Simulation summary

| crystal | space group | theory | arithmetic mean of the Voigt and Reuss shear moduli [GPa] | aggregate Young's modulus Y (VRH) [GPa] | Voigt-Reuss-Hill Poisson ratio ν_VRH | polycrystalline longitudinal sound velocity [km/s] | polycrystalline transverse sound velocity [km/s] | Debye temperature from elastic constants [K] |
|---|---|---|---|---|---|---|---|---|
| VHfSi4C6 | No. 8 | MACE-MPA-0 (machine-learned potential) | 67.78 | 180.2 | 0.329 | 7.333 | 3.701 | 546.2 |